Simulation summary

HSE06 hybrid DFT run on zinc-blende GaAs in F-43m, interstitial Zn finished: Zn–As nearest-neighbour bond length for charge +2 = 2.50 Å, Zn–As nearest-neighbour bond length for charge +1 = 2.51 Å